Compound, Space group, Method, Heat of formation [eV/atom]
Ba2HfBiO6, C2/m, GGA-PBEsol, -2.59